DFT results

* Li2PtIn (F-43m): HSE calculated bandgap energy 0.00 eV
* RbKZn2P2 (P-3m1, no. 164): HSE calculated bandgap energy 1.50 eV
* MoPt3 (I4/mmm, no. 139): HISS calculated bandgap energy 0.00 eV
* LaY3Fe4C4 (I4mm, no. 107): PBEsol+SOC calculated bandgap energy 0.00 eV